According to TASK, amorphous indium-scandium oxide with a cation ratio of In:Sc = 5:1 (remark: a learned potential made the glass; not checked against measurements) has a mean effective mass of electrons of 0.304 m_e.